Relaxed structures from a DFT study of these cases:
- O on N's site with added H near the interface of pseudomorphic Al0.25Ga0.75N on GaN(0001)
- O on N's site near the interface of pseudomorphic Al0.25Ga0.75N on GaN(0001)

They can include metastable forms and reference structures, such as a clean host or a free molecule. Learned potentials proposed many of the starting structures, and made any amorphous part.

A periodic cell (Al20Ga140HN159O, charge +1, net moment 1 μB), relaxed in HSE06:
321
Lattice="12.7344 0 0 0 11.0283 0 0 0 25.7721" pbc="T T T"
N 3.188 1.835 0.654
N 6.366 1.841 0.71
N 9.543 1.835 0.653
N 12.733 1.836 0.707
N 1.592 4.596 0.707
N 4.781 4.597 0.703
N 7.951 4.597 0.703
N 11.14 4.596 0.707
N -0.001 7.358 0.653
N 3.188 7.357 0.703
N 6.366 7.353 0.667
N 9.543 7.357 0.703
N 1.594 10.102 0.702
N 4.774 10.108 0.711
N 7.958 10.108 0.711
N 11.138 10.102 0.702
Ga 1.605 0.915 1.306
Ga 4.772 0.921 1.327
Ga 7.96 0.921 1.327
Ga 11.127 0.915 1.306
Ga 3.193 3.666 1.306
Ga 6.366 3.676 1.34
Ga 9.539 3.666 1.306
Ga 12.733 3.676 1.321
Ga 1.587 6.447 1.306
Ga 4.78 6.436 1.327
Ga 7.952 6.436 1.327
Ga 11.144 6.447 1.306
Ga 3.185 9.19 1.34
Ga 6.366 9.184 1.329
Ga 9.547 9.19 1.34
Ga 12.733 9.187 1.324
N 1.609 0.909 3.263
N 4.774 0.919 3.29
N 7.957 0.919 3.29
N 11.122 0.909 3.263
N 3.2 3.665 3.263
N 6.366 3.675 3.298
N 9.531 3.665 3.263
N 12.733 3.676 3.291
N 4.776 6.433 3.29
N 7.956 6.433 3.29
N 1.59 6.455 3.263
N 11.141 6.455 3.263
N 3.185 9.191 3.298
N 6.366 9.187 3.292
N 9.546 9.191 3.298
N 12.733 9.192 3.288
Ga 12.733 1.798 3.838
Ga 1.625 4.615 3.838
Ga 11.107 4.615 3.838
Ga 3.185 1.837 3.916
Ga 6.366 1.836 3.921
Ga 9.547 1.837 3.916
Ga 4.777 4.595 3.919
Ga 7.955 4.595 3.919
Ga 3.186 7.354 3.919
Ga 6.366 7.352 3.925
Ga 9.546 7.354 3.919
Ga 12.733 7.355 3.915
Ga 1.593 10.106 3.918
Ga 4.777 10.11 3.922
Ga 7.954 10.11 3.922
Ga 11.138 10.106 3.918
N 12.733 1.786 5.792
N 1.635 4.621 5.792
N 11.097 4.621 5.792
N 3.177 1.84 5.884
N 6.366 1.836 5.885
N 9.555 1.84 5.884
N 4.773 4.593 5.885
N 7.959 4.593 5.885
N -0.001 7.347 5.883
N 3.181 7.353 5.885
N 6.366 7.352 5.887
N 9.551 7.353 5.885
N 1.591 10.109 5.885
N 4.774 10.112 5.885
N 7.957 10.112 5.885
N 11.141 10.109 5.885
Ga 12.733 3.676 6.143
Ga 1.584 0.922 6.501
Ga 4.773 0.92 6.515
Ga 7.958 0.92 6.515
Ga 11.147 0.922 6.501
Ga 3.176 3.679 6.501
Ga 6.366 3.674 6.511
Ga 9.556 3.679 6.501
Ga 1.591 6.427 6.501
Ga 4.774 6.432 6.514
Ga 7.957 6.432 6.514
Ga 11.141 6.427 6.501
Ga 3.184 9.191 6.511
Ga 6.366 9.192 6.516
Ga 9.547 9.191 6.511
Ga 12.733 9.189 6.513
H -0.001 3.676 7.936
N 1.58 0.93 8.477
N 4.768 0.923 8.477
N 7.964 0.923 8.477
N 11.152 0.929 8.477
N 3.166 3.678 8.477
N 6.366 3.671 8.476
N 9.566 3.678 8.477
N 1.585 6.42 8.477
N 4.772 6.431 8.477
N 7.96 6.431 8.477
N 11.147 6.42 8.477
N 3.183 9.193 8.476
N 6.366 9.192 8.476
N 9.548 9.193 8.476
N 12.733 9.186 8.478
O 12.733 3.676 9.009
Ga 3.184 1.836 9.126
Ga 6.366 1.833 9.118
Ga 9.547 1.836 9.126
Ga 4.788 4.596 9.116
Ga 7.944 4.595 9.116
Ga 3.193 7.364 9.116
Ga 6.366 7.355 9.113
Ga 9.539 7.364 9.116
Ga 12.733 7.353 9.126
Ga 1.597 10.096 9.118
Ga 4.779 10.113 9.117
Ga 7.953 10.113 9.117
Ga 11.135 10.096 9.118
Ga 12.733 1.675 9.244
Ga 1.732 4.678 9.243
Ga 10.999 4.677 9.243
N 3.179 1.84 11.077
N 6.366 1.835 11.073
N 9.553 1.84 11.077
N 12.733 1.81 11.146
N 1.614 4.61 11.146
N 4.771 4.594 11.072
N 7.961 4.594 11.072
N 11.117 4.61 11.146
N 9.551 7.35 11.072
N -0.001 7.35 11.077
N 3.181 7.35 11.072
N 6.366 7.351 11.066
N 1.59 10.111 11.074
N 4.777 10.111 11.072
N 7.955 10.111 11.072
N 11.142 10.111 11.074
Ga 4.776 0.918 11.72
Ga 7.955 0.918 11.72
Ga 6.366 3.675 11.708
Ga 12.733 3.676 11.734
Ga 4.778 6.434 11.718
Ga 7.954 6.434 11.718
Ga 3.187 9.191 11.709
Ga 6.366 9.187 11.716
Ga 9.544 9.191 11.709
Ga 12.733 9.192 11.724
Ga 1.612 0.905 11.758
Ga 11.12 0.905 11.758
Ga 3.204 3.665 11.757
Ga 9.527 3.665 11.757
Ga 1.593 6.459 11.757
Ga 11.139 6.459 11.757
N 1.626 0.933 13.699
N 4.745 0.936 13.676
N 7.987 0.936 13.676
N 11.105 0.933 13.699
N 3.188 3.638 13.699
N 9.544 3.638 13.699
N 6.365 3.676 13.652
N 12.733 3.676 13.668
N 4.804 6.45 13.674
N 7.928 6.449 13.674
N 1.56 6.457 13.699
N 11.171 6.457 13.699
N 3.183 9.19 13.652
N 6.366 9.155 13.672
N 9.548 9.19 13.652
N 12.733 9.157 13.679
Al 3.189 1.835 14.301
Ga 6.366 1.84 14.3
Al 9.543 1.834 14.301
Ga 12.733 1.837 14.311
Ga 1.591 4.595 14.311
Ga 4.781 4.597 14.307
Ga 7.95 4.596 14.308
Ga 11.14 4.596 14.311
Ga 3.189 7.357 14.308
Al 6.366 7.353 14.282
Ga 9.543 7.357 14.308
Al 12.733 7.359 14.302
Ga 1.594 10.102 14.31
Ga 4.774 10.108 14.298
Ga 7.957 10.108 14.298
Ga 11.137 10.102 14.31
N 3.184 1.837 16.186
N 9.547 1.837 16.186
N -0.001 7.354 16.187
N 6.366 7.352 16.173
N 4.744 10.091 16.249
N 7.987 10.092 16.249
N 6.366 1.873 16.251
N 12.733 1.872 16.258
N 1.561 4.578 16.258
N 4.806 4.579 16.255
N 7.926 4.579 16.255
N 11.171 4.578 16.258
N 3.185 7.388 16.255
N 9.547 7.388 16.256
N 1.621 10.09 16.257
N 11.111 10.089 16.257
Ga 1.599 0.922 16.863
Ga 4.769 0.922 16.861
Ga 7.962 0.922 16.861
Ga 11.133 0.922 16.863
Ga 3.184 3.668 16.863
Al 6.366 3.675 16.857
Ga 9.547 3.668 16.863
Al 12.733 3.676 16.859
Ga 1.585 6.438 16.863
Ga 4.784 6.438 16.861
Ga 7.948 6.438 16.861
Ga 11.147 6.439 16.863
Al 3.184 9.19 16.857
Ga 6.366 9.181 16.856
Al 9.547 9.19 16.857
Ga 12.733 9.182 16.866
N 6.366 3.675 18.744
N 12.733 3.676 18.746
N 3.183 9.19 18.744
N 9.548 9.19 18.744
N 1.623 0.938 18.814
N 4.742 0.937 18.812
N 7.989 0.937 18.812
N 11.108 0.938 18.814
N 3.183 3.639 18.814
N 9.549 3.639 18.814
N 1.559 6.452 18.814
N 4.807 6.452 18.812
N 7.924 6.452 18.812
N 11.173 6.452 18.814
N 6.366 9.152 18.809
N 12.733 9.153 18.816
Al 3.183 1.838 19.415
Ga 6.366 1.846 19.417
Al 9.549 1.838 19.415
Ga 12.733 1.846 19.418
Ga 1.584 4.591 19.417
Ga 4.781 4.592 19.416
Ga 7.95 4.591 19.416
Ga 11.147 4.591 19.417
Ga 3.183 7.36 19.416
Al 6.366 7.353 19.415
Ga 9.548 7.36 19.416
Al 12.733 7.352 19.416
Ga 1.598 10.105 19.417
Ga 4.769 10.105 19.416
Ga 7.963 10.105 19.416
Ga 11.133 10.105 19.417
N 3.183 1.838 21.303
N 9.549 1.838 21.303
N -0.001 7.352 21.303
N 6.366 7.353 21.301
N 6.366 1.875 21.37
N 12.733 1.875 21.372
N 1.558 4.576 21.372
N 4.807 4.577 21.371
N 7.925 4.577 21.371
N 11.173 4.576 21.372
N 3.183 7.39 21.371
N 9.549 7.39 21.371
N 1.624 10.091 21.371
N 4.743 10.09 21.37
N 7.989 10.09 21.37
N 11.108 10.091 21.371
Ga 1.598 0.923 21.971
Ga 4.768 0.922 21.971
Ga 7.964 0.922 21.971
Ga 11.133 0.923 21.971
Ga 3.183 3.668 21.971
Al 6.366 3.675 21.972
Ga 9.548 3.668 21.971
Al 12.733 3.676 21.973
Ga 1.584 6.438 21.971
Ga 4.783 6.438 21.971
Ga 7.949 6.438 21.971
Ga 11.148 6.438 21.971
Al 3.184 9.191 21.972
Ga 6.366 9.181 21.974
Al 9.548 9.191 21.972
Ga 12.733 9.182 21.968
N 1.625 0.938 23.927
N 4.742 0.937 23.926
N 7.989 0.937 23.926
N 11.106 0.938 23.927
N 3.184 3.637 23.927
N 9.548 3.637 23.927
N 6.366 3.675 23.864
N 12.733 3.676 23.867
N 1.558 6.454 23.927
N 4.81 6.454 23.926
N 7.921 6.454 23.926
N 11.174 6.454 23.927
N 3.184 9.191 23.864
N 6.366 9.15 23.93
N 9.547 9.191 23.864
N 12.733 9.152 23.923
Al 3.185 1.836 24.527
Ga 6.366 1.843 24.526
Al 9.546 1.836 24.527
Ga 12.733 1.841 24.521
Ga 1.588 4.593 24.521
Ga 4.781 4.594 24.521
Ga 7.95 4.594 24.521
Ga 11.144 4.593 24.521
Ga 3.186 7.359 24.521
Al 6.366 7.353 24.537
Ga 9.546 7.359 24.521
Al 12.733 7.355 24.527
Ga 1.596 10.104 24.52
Ga 4.771 10.107 24.527
Ga 7.961 10.107 24.527
Ga 11.136 10.104 24.52

A periodic cell (Al20Ga140HN159O), relaxed in HSE06:
321
Lattice="12.7344 0 0 0 11.0283 0 0 0 25.7721" pbc="T T T"
N 3.192 1.833 0.65
N 0.001 1.833 0.7
N 6.37 1.839 0.71
N 9.546 1.84 0.659
N 1.598 4.595 0.7
N 4.789 4.594 0.702
N 7.964 4.59 0.715
N 11.147 4.591 0.705
N 6.373 7.349 0.668
N 9.555 7.347 0.714
N 3.195 7.357 0.699
N 12.73 7.352 0.657
N 1.597 10.099 0.698
N 4.778 10.107 0.708
N 7.964 10.105 0.712
N 11.14 10.097 0.699
Ga 1.606 0.914 1.311
Ga 4.774 0.92 1.332
Ga 7.965 0.919 1.334
Ga 11.129 0.912 1.307
Ga 0.005 3.673 1.327
Ga 3.197 3.665 1.312
Ga 9.559 3.669 1.339
Ga 1.592 6.447 1.307
Ga 4.785 6.433 1.333
Ga 7.958 6.431 1.339
Ga 11.153 6.428 1.338
Ga 0.002 9.183 1.329
Ga 3.188 9.19 1.344
Ga 6.37 9.181 1.335
Ga 9.553 9.183 1.347
Ga 6.373 3.674 1.35
N 1.609 0.908 3.258
N 4.778 0.919 3.288
N 7.96 0.914 3.292
N 11.117 0.9 3.252
N 0.017 3.667 3.276
N 3.206 3.667 3.26
N 6.379 3.675 3.304
N 9.57 3.672 3.303
N 4.782 6.43 3.291
N 7.963 6.427 3.297
N 11.154 6.418 3.302
N 1.597 6.463 3.251
N 0.002 9.19 3.288
N 3.189 9.194 3.296
N 6.369 9.183 3.293
N 9.551 9.175 3.301
Ga 12.726 1.8 3.847
Ga 1.623 4.62 3.848
Ga 3.183 1.839 3.921
Ga 6.369 1.834 3.929
Ga 9.552 1.831 3.927
Ga 4.78 4.59 3.934
Ga 7.973 4.589 3.937
Ga 11.174 4.577 3.945
Ga 6.372 7.347 3.934
Ga 9.559 7.337 3.935
Ga 0.007 7.354 3.925
Ga 3.19 7.356 3.922
Ga 1.595 10.113 3.931
Ga 4.779 10.111 3.928
Ga 7.961 10.103 3.928
Ga 11.142 10.102 3.922
N 12.689 1.744 5.761
N 1.655 4.679 5.762
N 3.181 1.84 5.875
N 6.368 1.835 5.887
N 9.543 1.833 5.886
N 11.231 4.543 5.935
N 4.78 4.588 5.892
N 7.987 4.584 5.897
N 6.376 7.346 5.891
N 9.569 7.324 5.896
N 0.002 7.359 5.885
N 3.198 7.37 5.882
N 1.594 10.119 5.89
N 4.78 10.114 5.886
N 7.962 10.1 5.887
N 11.133 10.091 5.882
Ga 0.166 3.581 6.381
Ga 4.768 0.925 6.515
Ga 7.955 0.913 6.52
Ga 11.132 0.904 6.492
Ga 1.566 0.955 6.524
Ga 3.146 3.681 6.523
Ga 6.373 3.674 6.52
Ga 9.589 3.666 6.531
Ga 1.602 6.449 6.492
Ga 4.777 6.427 6.517
Ga 7.967 6.423 6.526
Ga 11.171 6.404 6.53
Ga 0.003 9.197 6.517
Ga 3.184 9.203 6.519
Ga 6.366 9.188 6.52
Ga 9.552 9.172 6.518
H 1.252 2.95 7.408
N 1.579 0.897 8.502
N 4.766 0.922 8.477
N 7.958 0.924 8.48
N 11.152 0.945 8.466
N 3.194 3.695 8.501
N 6.366 3.675 8.482
N 9.545 3.68 8.493
N 1.572 6.41 8.465
N 4.774 6.435 8.479
N 7.957 6.437 8.486
N 11.133 6.436 8.493
N 3.178 9.181 8.482
N 6.363 9.195 8.479
N 9.549 9.202 8.481
N 12.728 9.185 8.48
O 12.624 3.739 8.852
Ga 3.174 1.842 9.11
Ga 6.36 1.837 9.115
Ga 9.547 1.841 9.12
Ga 4.783 4.603 9.125
Ga 7.943 4.598 9.121
Ga 3.177 7.342 9.11
Ga 6.361 7.358 9.114
Ga 9.54 7.37 9.12
Ga 12.728 7.352 9.119
Ga 1.588 10.094 9.125
Ga 4.769 10.111 9.114
Ga 7.952 10.116 9.115
Ga 11.145 10.12 9.111
Ga 0.003 1.811 9.152
Ga 1.615 4.605 9.151
Ga 11.029 4.661 9.218
N 3.176 1.841 11.07
N 6.36 1.838 11.074
N 9.545 1.843 11.075
N 12.728 1.833 11.096
N 1.591 4.602 11.096
N 4.769 4.601 11.083
N 7.949 4.6 11.08
N 11.098 4.62 11.146
N 3.175 7.348 11.07
N 6.36 7.357 11.07
N 9.541 7.36 11.079
N 12.726 7.353 11.075
N 1.584 10.107 11.083
N 4.771 10.113 11.073
N 7.949 10.116 11.073
N 11.139 10.118 11.072
Ga 1.593 0.918 11.722
Ga 4.766 0.922 11.711
Ga 7.952 0.923 11.714
Ga 11.13 0.922 11.726
Ga 3.182 3.674 11.722
Ga 6.357 3.678 11.707
Ga 9.522 3.672 11.746
Ga 12.717 3.685 11.701
Ga 1.583 6.442 11.725
Ga 4.771 6.438 11.715
Ga 7.948 6.44 11.716
Ga 11.13 6.46 11.746
Ga 3.179 9.189 11.702
Ga 6.36 9.192 11.712
Ga 9.542 9.2 11.702
Ga 12.727 9.192 11.717
N 1.617 0.938 13.68
N 4.739 0.938 13.673
N 7.982 0.939 13.675
N 11.104 0.939 13.682
N 3.178 3.643 13.68
N 9.537 3.641 13.696
N 6.36 3.678 13.654
N 12.726 3.68 13.653
N 1.555 6.455 13.682
N 4.799 6.454 13.675
N 7.923 6.454 13.677
N 11.165 6.462 13.696
N 3.179 9.191 13.65
N 6.362 9.158 13.673
N 9.544 9.196 13.651
N 12.727 9.159 13.677
Al 3.179 1.84 14.28
Ga 6.36 1.842 14.293
Al 9.542 1.837 14.288
Ga 12.729 1.844 14.293
Ga 1.583 4.596 14.293
Ga 4.771 4.598 14.293
Ga 7.946 4.599 14.301
Ga 11.136 4.598 14.296
Ga 3.179 7.357 14.295
Al 6.361 7.356 14.277
Ga 9.54 7.362 14.3
Al 12.73 7.359 14.288
Ga 1.589 10.11 14.292
Ga 4.769 10.111 14.29
Ga 7.954 10.112 14.292
Ga 11.135 10.11 14.296
N 3.18 1.84 16.173
N 9.546 1.838 16.179
N 6.363 1.875 16.248
N 12.73 1.875 16.248
N 1.557 4.579 16.248
N 4.801 4.58 16.248
N 3.18 7.389 16.249
N 6.363 7.354 16.172
N 12.732 7.355 16.179
N 1.618 10.093 16.248
N 4.741 10.093 16.246
N 7.985 10.094 16.247
N 7.922 4.581 16.253
N 11.168 4.58 16.251
N 9.544 7.391 16.253
N 11.108 10.093 16.25
Al 6.362 3.677 16.849
Al 12.73 3.678 16.848
Al 3.18 9.192 16.847
Al 9.546 9.193 16.85
Ga 1.595 0.925 16.85
Ga 4.764 0.924 16.851
Ga 7.96 0.924 16.854
Ga 11.132 0.924 16.853
Ga 3.179 3.67 16.851
Ga 9.546 3.67 16.853
Ga 1.582 6.438 16.852
Ga 4.779 6.439 16.852
Ga 7.946 6.44 16.854
Ga 11.145 6.44 16.852
Ga 6.363 9.184 16.85
Ga 12.731 9.185 16.854
N 6.364 3.676 18.739
N 12.732 3.677 18.738
N 3.182 9.191 18.737
N 9.548 9.191 18.74
N 1.622 0.939 18.806
N 4.741 0.938 18.806
N 7.988 0.938 18.808
N 11.108 0.938 18.808
N 3.181 3.639 18.806
N 9.548 3.639 18.808
N 1.558 6.452 18.807
N 4.806 6.453 18.807
N 7.924 6.453 18.808
N 11.172 6.453 18.808
N 6.365 9.153 18.806
N 12.732 9.154 18.808
Al 3.182 1.838 19.408
Ga 6.365 1.846 19.411
Al 9.548 1.839 19.41
Ga 12.732 1.846 19.41
Ga 1.583 4.591 19.41
Ga 4.78 4.592 19.41
Ga 7.949 4.592 19.411
Ga 11.147 4.592 19.41
Ga 3.182 7.361 19.41
Al 6.365 7.353 19.411
Ga 9.548 7.361 19.412
Al 12.732 7.352 19.409
Ga 1.597 10.106 19.409
Ga 4.767 10.106 19.41
Ga 7.963 10.106 19.412
Ga 11.133 10.106 19.412
N 3.184 1.837 21.296
N 9.55 1.838 21.298
N -0.001 7.351 21.296
N 6.368 7.352 21.299
N -0.001 1.875 21.366
N 6.367 1.875 21.367
N 1.56 4.576 21.366
N 4.809 4.576 21.366
N 7.926 4.577 21.367
N 11.174 4.576 21.366
N 3.184 7.389 21.366
N 9.55 7.388 21.367
N 1.624 10.09 21.365
N 4.744 10.09 21.366
N 7.99 10.09 21.368
N 11.108 10.09 21.367
Ga 1.599 0.922 21.967
Ga 4.769 0.922 21.968
Ga 7.966 0.922 21.971
Ga 11.134 0.923 21.969
Al 0 3.676 21.97
Ga 3.185 3.667 21.968
Al 6.368 3.675 21.972
Ga 9.55 3.667 21.97
Ga 1.584 6.438 21.969
Ga 4.784 6.437 21.969
Ga 7.951 6.437 21.973
Ga 11.149 6.437 21.969
Ga 0 9.181 21.966
Al 3.185 9.19 21.968
Ga 6.367 9.181 21.972
Al 9.549 9.188 21.972
N 1.628 0.936 23.921
N 4.746 0.936 23.922
N 7.993 0.936 23.926
N 11.107 0.936 23.925
N 3.188 3.636 23.922
N 9.552 3.636 23.924
N 0.001 3.675 23.861
N 6.372 3.674 23.863
N 7.927 6.45 23.929
N 1.56 6.454 23.924
N 4.814 6.452 23.923
N 11.177 6.451 23.924
N 0.001 9.149 23.92
N 6.369 9.148 23.928
N 3.187 9.19 23.859
N 9.55 9.185 23.864
Ga 0.001 1.84 24.521
Al 3.188 1.835 24.528
Ga 6.369 1.842 24.529
Al 9.549 1.838 24.534
Ga 1.591 4.592 24.521
Ga 4.786 4.592 24.524
Ga 7.958 4.59 24.533
Ga 11.147 4.591 24.525
Al -0.001 7.351 24.532
Ga 3.19 7.358 24.522
Al 6.37 7.35 24.54
Ga 9.553 7.354 24.532
Ga 1.598 10.102 24.521
Ga 4.774 10.105 24.528
Ga 7.965 10.104 24.53
Ga 11.138 10.101 24.522
